Calculated properties

formula, space group, system, functional, remark, result
ZrSnO4, I-4m2, valence-band holes, HSE06 + spin-orbit coupling, -, thermopower at 900 K for a doping level of 1e+18 cm⁻³ 912 μV/K; thermopower at 900 K for a doping level of 1e+19 cm⁻³ 714 μV/K; thermopower at 900 K for a doping level of 1e+20 cm⁻³ 516 μV/K; thermopower at 900 K for a doping level of 1e+21 cm⁻³ 321 μV/K
Fe3Pd4Pt, Pmma, -, r²SCAN + spin-orbit coupling, -, orbital moment μL of Pt for b-axis magnetisation 0.104 μB; Pt orbital magnetic moment (spin quantization axis along a) 0.078 μB
HfAuIn2, P4/mmm, 197Au Mössbauer spectrum, r2SCAN, -, Mössbauer quadrupole splitting of gold 1.90 mm/s; EFG tensor eigenvalue Vzz for Au 18.0 ×10²¹ V/m²; asymmetry parameter of the electric field gradient at Au 0.00
LiLa4CoO8, Cmmm, -, r²SCAN + spin-orbit coupling, -, Co orbital magnetic moment (spin quantization axis along a) 0.081 μB
Pb2ZrTiO6, R3m, "Ni at the Ti position, optimal growth conditions for forming the defect", r²SCAN with HSE06 band edges, -, "E_f(q = +2, EF = E_VBM) 1.07 eV"
AgCu2SbSe4, I-42m, valence-band holes, HSE06 + spin-orbit coupling, -, thermopower at 900 K for a doping level of 1e+18 cm⁻³ -71 μV/K; thermopower at 900 K for a doping level of 1e+19 cm⁻³ 162 μV/K; thermopower at 900 K for a doping level of 1e+20 cm⁻³ 278 μV/K; thermopower at 900 K for a doping level of 1e+21 cm⁻³ 134 μV/K
AgAu, Pmmn, 197Au Mössbauer spectrum, r2SCAN, -, Mössbauer quadrupole splitting of gold 0.55 mm/s; EFG tensor eigenvalue Vzz for Au 4.86 ×10²¹ V/m²; asymmetry parameter of the electric field gradient at Au 0.65
orthorhombic perovskite BaTiO3(010) deposited on Bi2In4S9(001), -, -, r²SCAN+rVV10 with HSE06 band edges, this method missed its lab check, CBO (BaTiO3 − Bi2In4S9) -0.43 eV